First-principles data

Task: estimate the r²SCAN result for Tm₆CoBi₂(101̄0) surface [P6̄2m, #189].
Answer: work function φ 3.28 eV

Task: estimate the r²SCAN result for Fe₃Ni₄(105) surface [I4/mmm, #139].
Answer: work function φ 4.54 eV

Q: What does r²SCAN give for Ta₅Si₃B(0001) surface [P6₃/mcm, #193]?
A: The work function φ is 3.63 eV.

Q: What does r²SCAN give for LaNi₄Si(131) surface [Cmmm, #65] (no spin)?
A: The work function φ is 3.69 eV.

Q: What does r²SCAN give for ScZrN₂(101̄1) surface [P6₃/mmc, #194]?
A: The work function φ is 3.20 eV.

Task: estimate the r²SCAN result for Ta₂PtBe₂(211) surface [P4/mbm, #127].
Answer: work function φ 4.51 eV

Task: estimate the r²SCAN result for the (10-10) surface of Hf3Nb2Ga3 [P63/mcm].
Answer: work function φ 4.80 eV

Q: What does r²SCAN give for Y₂Ir₂Ge(111̄) surface [C2/c, #15]?
A: The work function φ is 3.33 eV.

Task: estimate the r²SCAN result for Fe₃GaAl₂(112̄2) surface [P6₃/mmc, #194].
Answer: work function φ 4.26 eV

Q: What does r²SCAN give for Hf₅TaGe₄(130) surface [P4/m, #83]?
A: The work function φ is 4.04 eV.

Q: What does r²SCAN give for the (001) surface of Y3Au4Al7 [C2/m]?
A: The work function φ is 4.13 eV.

Task: estimate the r²SCAN result for the (011) surface of Y2Ir2Cu [Immm].
Answer: work function φ 3.94 eV

Task: estimate the r²SCAN result for the (123) surface of Rh5AgZn6 [Immm].
Answer: work function φ 4.73 eV

Q: What does r²SCAN give for CaZn₂Al₂(112) surface [I4/mmm, #139]?
A: The work function φ is 3.86 eV.

Q: What does r²SCAN give for Fe₆Co(213̄7) surface [R3̄m, #166]?
A: The work function φ is 4.14 eV.

Q: What does r²SCAN give for C40 niobium disilicide(112̄2) surface?
A: The work function φ is 4.49 eV.
In experiments on NbSi2 (P6222), the work function is 4.19 eV (298 K).

Q: What does LDA give for AlTa₁₁N₁₂(101̄0) surface [R32, #155]?
A: The work function φ is 4.79 eV.

Q: What does r²SCAN give for TiTaTc₂(110) surface [Fm3̄m, #225]?
A: The work function φ is 4.55 eV.

Task: estimate the r²SCAN result for Ti₄VGa₃(112) surface [I4/mmm, #139].
Answer: work function φ 4.13 eV

Task: estimate the r²SCAN result for the (113) surface of CrFe4 [Fmmm].
Answer: work function φ 4.45 eV

Task: estimate the r²SCAN result for WAl₅(101̄1) surface [P6₃22, #182].
Answer: work function φ 4.27 eV

Task: estimate the PBEsol result for ScPdGa(201) surface [Pnma, #62].
Answer: work function φ 3.75 eV

Task: estimate the r²SCAN result for TlAuO₂(022̄1) surface [R3̄m, #166].
Answer: work function φ 5.69 eV

Q: What does r²SCAN give for the (301) surface of Sc8Te [I4/mmm]?
A: The work function φ is 3.57 eV.

Q: What does r²SCAN give for the (105) surface of BiIn2Te3 [Immm]?
A: The work function φ is 4.36 eV.

Task: estimate the PBEsol result for YHf₂B₆(0001) surface [P6/mmm, #191].
Answer: work function φ 3.09 eV

Q: What does r²SCAN give for the (100) surface of Mg3Au2Zn [Cmmm]?
A: The work function φ is 3.95 eV.

Task: estimate the r²SCAN result for Hf₂Ti₃C₄(101) surface [C2/m, #12].
Answer: work function φ 3.58 eV

Task: estimate the r²SCAN+rVV10 result for Fe₅B₆(101) surface [Cmmm, #65].
Answer: work function φ 5.12 eV

Task: estimate the PBEsol result for the (11-21) surface of SrPd2Pt3 [P6/mmm].
Answer: work function φ 4.60 eV

Task: estimate the r²SCAN result for MnCo₃Ge₂(0001) surface [P3̄m1, #164].
Answer: work function φ 4.34 eV

Q: What does r²SCAN+rVV10 give for ScAsTe(001) surface [P4/nmm, #129]?
A: The work function φ is 5.87 eV.